First-principles data

Mo3S4Se2 [Cm] | M05-2X | calculated E$_{g}$^dir: 4.123 eV
monoclinic Ga$_{6}$N$_{2}$P$_{3}$Sb [No. 6] | LDA | mean atomic volume: 18 Å³ per atom